{"formula": "bare Cu2O(111)", "case": "surface Cu atom (bonded to O; 2.8 Å below the adsorbate-free surface's top heavy atom) beside the adsorbed product of the step HfCl4 → HfCl3* + Cl*, coverage 0.81 per nm²", "xc": "HSE06 ΔSCF on r2SCAN+rVV10 geometries", "remark": "its lab check passed, but had no case like this; another termination may be more stable; the surface is metastable, as it has a lower form; the product may have lower forms; less sure, as electrons probably drifted into a level that the hole pulls down; less sure for a transition metal in a compound", "Cu 2p3/2 binding energy shift relative to the substrate peak [eV]": 0.25}